First-principles data

With r²SCAN+rVV10, we obtain for the reaction Al-O + NH3 → Al-NH2 + H-O of one molecule with one Al-O bond in Zr₂Al₂O₇ in non-crystalline form (one representative site: d(Al–O) = 1.96 Å, attacked Al neighbors 5 O, leaving O neighbors 1 Al + 2 Zr, ∠Al–O–X = 102°, 139° from this bond) (remark: a learned potential made the glass; other bonds change too; the attacked bond doesn't fully break) a change in zero-point energy from the isolated gas molecule and empty glass to the transition state of 0.15 eV and a zero-point contribution to the energy of reaction (referenced to the isolated molecule and pristine glass) of 0.17 eV.
With r²SCAN+rVV10, we obtain for the reaction Si-O + HCl → Si-Cl + H-O of one molecule with one Si-O bond in OSG (SiCOH) with one methyl group per Si atom (modeled as Si₂₂C₂₂O₃₃H₆₆) (a single typical 1.61 Å bond between the attacked Si (bound to 3 O, 1 C) and the leaving O (bound to 2 Si, bond angle 149°)) (remark: the glass is a bond-switching model; rough, as the saddle's unstable mode wasn't resolved) a change in zero-point energy from the isolated gas molecule and empty glass to the transition state of 0.12 eV.
Calculations on the reaction Hf-O-H* + ZrCl4 → Hf-O-ZrCl3* + HCl (next cycle's ligand exchange; following O-H* + HfCl4 → O-HfCl3* + HCl and then O-HfCl3* + H2O → O-HfCl2(OH)* + HCl and then O-HfCl2(OH)* + H2O → O-HfCl(OH)2* + HCl and then O-HfCl(OH)2* + H2O → O-Hf(OH)3* + HCl; the grafted Hf is bonded to one O and one OH of the surface) on hydroxylated α-cristobalite SiO₂(101) with 4.9 single silanols per nm² (1.63 nm² surface cell) with r²SCAN+rVV10 yield a change in the transition-state energy on including ZPE, versus separated reactants of -0.08 eV and a ZPE(separated products) − ZPE(separated reactants) of -0.10 eV.
With r²SCAN+rVV10, we obtain for the reaction Si-O + NH3 → Si-NH2 + H-O of one molecule with one Si-O bond in MgSiO₃ in non-crystalline form (at a single typical bond 1.61 Å long, where the attacked silicon has 4 Si–O bonds and the leaving oxygen has 1 O–Si and 3 O–Mg bonds, the reacting one at 82°, 99° and 113° to the others) (remark: a learned potential made the glass; other bonds change too; the attacked bond doesn't fully break) a change in zero-point energy from the isolated gas molecule and empty glass to the transition state of 0.01 eV and a zero-point contribution to the energy of reaction (referenced to the isolated molecule and pristine glass) of 0.13 eV.
With r²SCAN+rVV10, we obtain for the etch step (*NH)2(*O)Si(OH) + HCl(g) → (*NH)(*O)SiCl(OH) + *NH2 (HCl breaking the Si-N back bond) on amorphous Si₂N₂O with surface concentrations [NH₂] = 1.7 nm⁻², [OH] = 3.4 nm⁻² and [NH] = 3.4 nm⁻² (attack on the 1.73 Å bond of the Si with pre-reaction bonds to O (1.62, 1.66 Å) and N (1.70, 1.73 Å), in a cell of 1.18 nm²) (remark: one patch of a glass that a learned potential made; one site of one small amorphous model; the saddle covers only a later part of the step; the surface is metastable, as it has a lower form) a transition-state ZPVE relative to that of the separated reactants of 0.18 eV.
With r²SCAN+rVV10, we obtain for the reaction PH3(g) → PH2* + H* (dissociative adsorption; PH2 goes to the Ge atom and H to the P atom) at the two atoms of one dimer (bare Ge and bare P) on clean Ge(001)-(2×1) surface (2.56 nm² surface cell) a change in the transition-state energy on including ZPE, versus separated reactants of -0.02 eV and a ΔE_ZPE of the product state, referenced to the separated reactants of 0.07 eV.
Calculations on the reaction Si-O + HCl → Si-Cl + H-O of one molecule with one Si-O bond in amorphous Si₃₆O₇₅H₆ cell representing SiO₂ with one OH per six silicon atoms (for cleavage of one 1.61 Å bond selected for a low transition-state energy, where the attacked Si has 4 O neighbors and the departing O has 2 Si neighbors, with an Si–O–Si angle of 140°) with r²SCAN+rVV10 (remark: the glass is a bond-switching model; the highest of 2 saddles; rough, as the saddle's unstable mode wasn't resolved; a higher saddle may lie on the way) yield a change in zero-point energy from the isolated gas molecule and empty glass to the transition state of 0.12 eV.
With r²SCAN+rVV10, we obtain for the reaction Si-N + HF → Si-F + H-N of one molecule with one Si-N bond in Si₄₆N₃₂C₂₆H₂₈ model of a-SiCN:H at 21 at% H (attack at Si bearing 1 H and 3 N, on one 1.79 Å bond picked for its low-lying product, the leaving N shared by 3 Si at 89° and 120° to the bond) (remark: the glass is a bond-switching model; this glass's gap and easiest reactions may be those of defects; the highest of 2 saddles) a change in zero-point energy from the isolated gas molecule and empty glass to the transition state of 0.04 eV.
With r²SCAN+rVV10, we obtain for the reaction C5H13O3Si* + H2O → C5H14O3Si + OH* at a full inhibitor layer of trimethoxy(propyl)silane (bound by Si(nPr)(OMe)3 + H* → SiC5H13O2* + CH4O; 2.5 per nm²) on amorphous HfO₂ surface bearing 6.7 OH groups per nm² (1.19 nm² supercell) (remark: one patch of a glass that a learned potential made) a zero-point correction to the activation energy measured from the separated reactants of 0.03 eV.
Calculations on the ligand transfer F* + BCl3 → Cl* + BFCl2, which hands Cl to a top Sc atom (originally bonded to 5 F) on five-coordinate site of ScF₃(100) (1.62 nm² surface cell) with r²SCAN+rVV10 (remark: the saddle covers only a later part of the step) yield a difference in zero-point vibrational energy between the transition state and the separated reactants of 0.03 eV.
With r²SCAN+rVV10, we obtain for the reaction Si-N + NH3 → Si-NH2 + H-N of one molecule with one Si-N bond in Si₃₆N₂₂C₂₈H₅₄ model of a-SiCN:H at 39 at% H (single representative site, d(Si–N) = 1.77 Å, attacked Si coordination: 1 N + 3 C, leaving N coordination: 3 Si, ∠Si–N–Si = 113° and 119° to the breaking bond) (remark: the glass is a bond-switching model; rough, as the saddle's unstable mode wasn't resolved) a change in zero-point energy from the isolated gas molecule and empty glass to the transition state of 0.07 eV.
Calculations on the reaction Si-O + HCl → Si-Cl + H-O of one molecule with one Si-O bond in OSG (SiCOH) with a Si-CH₂-Si to Si-O-Si ratio of 1:3 (Si₃₂C₁₆O₄₈H₃₂ cell) (single typical site: bond length 1.62 Å, Si under attack with 4 O neighbors, departing O with 2 Si neighbors and a bond angle of 144°) with r²SCAN+rVV10 (remark: the glass is a bond-switching model; the attacked bond doesn't fully break) yield a change in zero-point energy from the isolated gas molecule and empty glass to the transition state of 0.13 eV and a zero-point contribution to the energy of reaction (referenced to the isolated molecule and pristine glass) of 0.15 eV.
Calculations on the etch step (*Si)3SiF + FNO(g) → (*Si)2SiF2 + *Si(NO) (FNO breaking the Si-Si back bond) on Si(111) terminated with one F per outermost Si atom (1.15 nm² surface cell) with r²SCAN+rVV10 (remark: a structure isn't fully relaxed) yield a difference in zero-point vibrational energy between the transition state and the separated reactants of 0.00 eV.
Calculations on the reaction C4H9S* + H2 → BuSH + H* at a full inhibitor layer of butanethiol (bound by BuSH + OH* → C4H9S* + H2O; 5.6 per nm²) on Cu₂O(100) slab with 5.6 bridge-bonded OH per nm² (native Cu oxide model) (1.43 nm² supercell) with r²SCAN+rVV10 yield a zero-point correction to the activation energy measured from the separated reactants of 0.03 eV.
With r²SCAN+rVV10, we obtain for the reaction Ge-O + H2 → Ge-H + H-O of one molecule with one Ge-O bond in amorphous GeO2 (at one 1.75 Å bond picked as typical, with the attacked Ge bonded to 4 O, and the leaving O to 2 Ge at an angle of 132° to the bond) (remark: a learned potential made the glass; reducing the cations instead may be far more favourable) a change in zero-point energy from the isolated gas molecule and empty glass to the transition state of 0.09 eV and a zero-point contribution to the energy of reaction (referenced to the isolated molecule and pristine glass) of 0.24 eV.
Calculations on the reaction NH3(g) → NH2* + H* (dissociative adsorption) at two neighbouring top atoms (bare Si and bare Si) on 4H-SiC(0001) that is otherwise covered with H (0.98 nm² surface cell) with r²SCAN+rVV10 (remark: its electronic state is in doubt) yield a change in the transition-state energy on including ZPE, versus separated reactants of 0.00 eV, a change in zero-point energy on adsorption, before reaction of 0.13 eV and a ΔE_ZPE of the product state, referenced to the separated reactants of 0.03 eV.
Calculations on the reaction Si-N + H2O → Si-OH + H-N of one molecule with one Si-N bond in Hf₂Si₂O₅N₂ in non-crystalline form (at one 1.69 Å bond picked as typical, with the attacked Si bonded to 3 O and 1 N, and the leaving N to 2 Si and 1 Hf at angles of 121° and 139° to the bond) with r²SCAN+rVV10 (remark: a learned potential made the glass; the attacked bond doesn't fully break) yield a change in zero-point energy from the isolated gas molecule and empty glass to the transition state of -0.02 eV.
Calculations on the reaction Si-H + H2 → Si-H + H2 of one molecule with one Si-H bond in hydrogenated amorphous silicon carbide (SiC:H) with 42% H (modelled as Si40C44H60) (at one 1.49 Å bond picked for a low transition state, with the attacked Si bonded to 1 H and 3 C, and the leaving H to 1 Si) with r²SCAN+rVV10 (remark: the glass is a bond-switching model; other bonds change too) yield a change in zero-point energy from the isolated gas molecule and empty glass to the transition state of 0.09 eV.
Calculations on the reaction Si-O + H2O → Si-OH + H-O of one molecule with one Si-O bond in La₂Si₂O₇ in non-crystalline form (at one 1.61 Å bond of the attacked SiO4 unit, selected for low transition-state energy, the leaving O bound to 1 Si and 2 La at 115° and 144° from the bond) with r²SCAN+rVV10 (remark: a learned potential made the glass; other bonds change too; the highest of 2 saddles; the attacked bond doesn't fully break) yield a change in zero-point energy from the isolated gas molecule and empty glass to the transition state of 0.07 eV.
Calculations on the reaction Zr-O + H2 → Zr-H + H-O of one molecule with one Zr-O bond in ZrO₂ in non-crystalline form (single 2.07 Å bond picked for low TS energy, attacked Zr 6-fold coordinated by O, leaving O 3-fold coordinated by Zr with its other bonds at 126° and 129° to this one) with r²SCAN+rVV10 (remark: a learned potential made the glass; other bonds change too; the attacked bond doesn't fully break; a higher saddle may lie on the way) yield a change in zero-point energy from the isolated gas molecule and empty glass to the transition state of 0.12 eV.
Calculations on the reaction Si-Si + H2O → Si-OH + H-Si of one molecule with one Si-Si bond in a-Si:H (10% H, H₁₂Si₁₀₈ cell) (scission of a representative 2.37 Å Si–Si bond, attacked end attached to 4 Si, leaving end to 4 Si at 90°, 96° and 116° relative to the scissile bond) with r²SCAN+rVV10 (remark: a learned potential made the glass; some cells of the glass have a lower form; the highest of 2 saddles; a higher saddle may lie on the way) yield a change in zero-point energy from the isolated gas molecule and empty glass to the transition state of 0.04 eV.
With r²SCAN+rVV10, we obtain for the reaction P-O + NH3 → P-NH2 + H-O of one molecule with one P-O bond in amorphous phosphosilicate with a 1:8 phosphorus-to-silicon atom ratio (represented by Si₃₂P₄O₇₄) (for cleavage of one 1.58 Å bond selected for a low transition-state energy, where the attacked P has 4 O neighbors and the departing O has 2 P neighbors, with an P–O–P angle of 132°) (remark: the glass is a bond-switching model; rough, as the saddle's unstable mode wasn't resolved) a change in zero-point energy from the isolated gas molecule and empty glass to the transition state of 0.14 eV.
With r²SCAN+rVV10, we obtain for the reaction Si-CH3 + H2 → Si-H + CH4 of one molecule with one Si-CH3 bond in OSG network (SiCOH) of composition Si₂₇C₁₈O₄₅H₅₄ with 1.5 silicon atoms per CH3 group (single site chosen for a low-energy product: bond length 1.84 Å, Si under attack with 3 O and 1 C neighbors, departing C with 3 H and 1 Si neighbors and angles to the bond of 107°, 112° and 113°) (remark: the glass is a bond-switching model; other bonds change too) a change in zero-point energy from the isolated gas molecule and empty glass to the transition state of 0.13 eV.
Calculations on the reaction PH3(g) → PH2* + H* (dissociative adsorption; PH2 goes to the Si atom and H to the Sb atom) at the two atoms of one dimer (bare Si and bare Sb) on clean Si(001)-(2×1) surface (2.36 nm² surface cell) with r²SCAN+rVV10 yield a change in the transition-state energy on including ZPE, versus separated reactants of -0.04 eV and a ΔE_ZPE of the product state, referenced to the separated reactants of 0.02 eV.